Calculated properties

## fluorinated m-HfO2(-111), F areal density 18.3 × 10¹⁴ cm⁻², ligand transfer F* + SiBr4 → Br* + SiFBr3, which hands Br to a top Hf atom (originally bonded to 5 F and 3 O), 1.31 nm² surface cell
RPBE//r2SCAN+rVV10 results
remark: r2SCAN+rVV10 missed its lab check on barriers; a higher saddle may lie on the way; a lower path may exist; the product has a lower form; the starting site has a lower form; the surface is metastable, as it has a lower form
overall barrier (largest rise from any state to a later one, desorption included): 2.36 eV

## the reaction AlClI* → AlI* + Cl* on Al-terminated NiAl(100)
optB88-vdW//rev-vdW-DF2 results
remark: the same calculation in rev-vdW-DF2 missed its lab check
activation barrier from the adsorbed reactant: 0.21 eV

## the reaction Ni(dmap)2(g) + Si2H6(g) → NiSi2(s) + Hdmap(g) + CH3N(CH3)CH2C(CH3)O(g) + 3 H2(g), Hdmap: 1-dimethylamino-2-propanol, dmap: 1-dimethylamino-2-propoxide
RPBE//rev-vdW-DF2 results
remark: this method missed its lab check, putting depositions too far uphill
electronic reaction energy: -1.65 eV
reaction free energy with each gas at 1 bar (200 °C): -3.90 eV
reaction free energy with each gas at 1 bar (300 °C): -4.33 eV
reaction free energy with each gas at 1 bar (400 °C): -4.76 eV

## otherwise H-covered Ge(110), band of the antisymmetric B-H stretch of BH2 bonded to two Ge (one mode per cell) at the reacting site after the step B2H6(g) → BH3* + BH3(g) (at two bonded surface atoms (bare Ge and bare Ge)), 1.4 nm² cell
r2SCAN+rVV10 results
remark: not checked against measurements; the product may have lower forms
infrared intensity (per cell, field normal to the surface): 1.4 km/mol